Calculated properties

compound, symmetry, system, method, magnetization M [μB/atom]
1T-vanadium(IV) selenide, -, under an applied pressure of 1 GPa, r²SCAN+D3(BJ), 0.4
Ni6PtCr, P4/mmm, -, optPBE-vdW, 0.0
Al3Co4Ti2, P-3m1, -, r²SCAN+rVV10, 0.4
VFeIr2, Pmmm, -, LDA, 0.6